Simulation summary

[DFT-LDA] FePt2Cd [P4/mmm] (remark: doubtful: it includes the strain energy of another functional's geometry): formation energy = -0.23 eV per atom
[DFT (PBEsol)] CoNi4 [I4/mmm]: formation energy = 0.00 eV per atom